Simulation summary

Q: What does PET-MAD-S 1.6 (machine-learned potential) give for a (110)-oriented intermetallic MgScRhPd surface (space group F-43m) (11.2 Å film)?
A: The specific surface energy is 1.54 J m-2.

Q: What does r²SCAN+D3(BJ) give for a neutral vacancy on the Se sublattice (V(Se)) (site 4 of 4) in NbW2ReSe8 (niobium tungsten rhenium selenide) (space group Imm2) (24-atom cell)?
A: The average outward displacement of the defect's nearest neighbors is -0.046 angstrom and the max. displacement of host atoms is 0.073 angstrom.

Q: What does vdW-DF2 give for intermetallic Co2CuSn4 (space group C2/m)?
A: The DOS within ~0.4 eV of E_F is 0.613 states/eV per atom.

Task: estimate the r²SCAN+rVV10 result for the (100) facet of V2MoO6 (vanadium molybdenum oxide) (space group P42/mnm) (4.7 Å film) (remark: doubtful: it includes the strain energy of another functional's geometry).
Answer: specific surface energy 1.43 J m-2

Task: estimate the PBEsol result for a (100)-oriented ordered Hg0.2Zn0.8S0.6Se0.4 surface (space group Imm2) (7.9 Å film).
Answer: specific surface energy 0.40 J m-2

Task: estimate the HSE06 result for the (010) facet of W2MoVO8 (tungsten molybdenum vanadium oxide) (space group Cmm2) (6.8 Å film).
Answer: ionization potential (IP) 5.73 eV

Q: What does MS2 give for Na substituting for Li (Na(Li)) in LiNbO2 (lithium niobium oxide) (space group P63/mmc) (1 in 8) (remark: doubtful: it includes the strain energy of another functional's geometry)?
A: The substitution energy E_sub is 0.97 eV.

Task: estimate the HSE06 result for the (100) facet of In3GaAl2N6 (indium gallium aluminum nitride) (space group C2) (9.9 Å film).
Answer: mean NN distance 1.924 angstrom, separation of the film's two opposite outermost atomic planes 8.495 angstrom and shortest interatomic distance d_min 1.793 angstrom

Task: estimate the MS1 result for HfZrNi2GaSb (space group Fdd2).
Answer: theoretical electronic band gap 0.52 eV

Q: What does PBEsol give for intermetallic Sc2Cu2Zn3 (space group C2/m)?
A: The minimum optical phonon frequency ω_min at the Γ point (imaginary modes negative) is 87.71 cm^-1.

Task: estimate the optB86b-vdW result for S substituting for Se (S(Se)) in Ni3In2Se2 shandite (1 in 8) (remark: doubtful: it includes the strain energy of another functional's geometry).
Answer: substitution energy E_sub -0.59 eV

Task: estimate the r²SCAN+rVV10 result for Ca2CoNiN2 (calcium cobalt nickel nitride) (space group P42/mnm).
Answer: DOS within ~0.4 eV of E_F 0.351 states/eV per atom, spin polarization ratio near the Fermi energy 45.93 % and highest spin magnetic moment among all atomic sites 1.263 Bohr magnetons

Q: What does r2SCAN give for Li substituting for Nb (Li(Nb)) in Nb3Te (niobium telluride) (space group Pm-3n) (1 in 24)?
A: The lattice parameter a is 5.264 angstrom, the average bond length at the dopant site (14 nearest neighbors) is 3.057 angstrom and the change in average atomic volume is -0.307 %.

Q: What does r2SCAN give for Cl substituting for Se (site 1 of 2) in 4Hb-TaSe2 (space group P63/mmc) (1 in 24) (remark: doubtful: it includes the strain energy of another functional's geometry)?
A: The substitution energy E_sub is -0.65 eV.

Task: estimate the PBEsol result for Te substituting for Cu (Te(Cu)) in Cu2O (copper oxide) (space group Pn-3m) (1 in 16).
Answer: substitution energy E_sub 0.87 eV

Q: What does LDA give for a sheet of MnSnS4 (space group P2/m) (2 layers)?
A: The DOS within ~0.2 eV of E_F is 0.253 states/eV per atom, the spin polarization ratio near the Fermi energy is 13.30 % and the highest spin magnetic moment among all atomic sites is 2.808 Bohr magnetons.

Task: estimate the HSE06+D3(BJ) result for a freestanding sheet of SnAsSe3 (space group R3m) (1 layer) (remark: doubtful: it includes the strain energy of another functional's geometry).
Answer: formation energy from the elements -0.13 eV per atom

Task: estimate the rSCAN result for W substituting for Al (W(Al)) in D019 Ti3Al (1 in 6) (remark: doubtful: it includes the strain energy of another functional's geometry).
Answer: substitution energy E_sub 2.11 eV

Task: estimate the r²SCANh result for HfS3 (hafnium sulfide) (space group P21/m).
Answer: theoretical largest energy gap near the Fermi level 2.025 eV and theoretical HOMO-LUMO gap 2.025 eV
Experimentally, it has an optical gap of 2.8 eV (ZrSe3 type, optical absorption).

Q: What does r2SCAN give for Sc3SeTeS (space group C2/c)?
A: The theoretical density is 4.867 g cm⁻³, the mean NN distance is 2.652 angstrom, the lattice parameter a is 6.860 angstrom, the b is 11.70 angstrom, the lattice constant c is 6.714 angstrom and the β (conventional cell) is 109.0 deg.

Q: What does MS0 give for La3PdGa3Ge2 (space group P-62m) (remark: doubtful: it includes the strain energy of another functional's geometry)?
A: The formation energy from the elements is -0.82 eV per atom.

Task: estimate the optB88-vdW result for a (10-10)-oriented intermetallic Hf6ZrTi2 surface (space group P6/mmm) (8.4 Å film).
Answer: work function φ 3.50 eV

Q: What does PET-OMAD-S (machine-learned potential) give for intermetallic Pd2AuZn6 (space group P-62m)?
A: The formation energy from the elements is -0.30 eV per atom.

Q: What does r²SCAN+rVV10 give for the (10-10) surface of CoAg (space group P-3m1) (4.7 Å film)?
A: The work function φ is 4.57 eV.

Q: What does MACE-MPA-0 (machine-learned potential) give for intermetallic Co2Cu2Ag3Al (space group P4mm)?
A: The average volume per atom is 14.1 Å³ per atom.

Q: What does MACE-MPA-0 (machine-learned potential) give for Sr2LuNbO6 double perovskite?
A: The average volume per atom is 14.1 Å³ per atom.

Q: What does PET-OMat-S (machine-learned potential) give for ordered Cs0.5K0.25Rb0.25CaBi (space group I4mm)?
A: The B_0 is 15 GPa.

Task: estimate the r²SCAN+SOC result for a (110)-oriented intermetallic Mg2Pd2In3 surface (space group C2/m) (7.8 Å film).
Answer: DOS within ~0.2 eV of E_F 0.391 states/eV per atom

Q: What does PBEsol give for the (001) surface of V3W (space group Cmcm) (6.4 Å film)?
A: The theoretical electronic band gap is 0.00 eV.

Q: What does r2SCAN give for the (100) surface of GdScSi (space group I4/mmm) (4.2 Å film)?
A: The DOS within ~0.2 eV of E_F is 0.663 states/eV per atom, the spin polarization ratio near the Fermi energy is 76.45 % and the highest spin magnetic moment among all atomic sites is 7.009 Bohr magnetons.

Task: estimate the HISS result for Cs2Ca2H2Cl3F (space group Fmmm).
Answer: hole effective mass m_h* harmonically averaged over directions 1.064 m₀, VRH shear modulus G 18.14 GPa, E_VRH 45.12 GPa, highest phonon frequency at q = 0 for the cell used in the calculation 1107 cm^-1, Voigt-Reuss-Hill Poisson ratio ν_VRH 0.243 and longitudinal sound velocity v_l (polycrystalline) 4.157 km s⁻¹

Task: estimate the LDA result for Co2HfSi2 (space group I4/mmm).
Answer: DOS within ~0.4 eV of E_F 0.570 states/eV per atom